wurtzite GaN, Fe-Zn pair (Fe(Ga)–Zn(Ga)), charge 0, spin 2, about C1 symmetry, nucleus: Ga with 4 N at 1.94 to 1.97 Å, 3.2 Å from the atom with the most spin / r²SCAN on HSE06 geometries (remark: the isotropic part lacks core polarization; in a test radical the isotropic part was over 25% off the all-electron value) / isotropic hyperfine parameter a(⁶⁹Ga): 24.1 MHz / anisotropic part (A∥ − a_iso)/2 of the ⁶⁹Ga hyperfine interaction: 2.05 MHz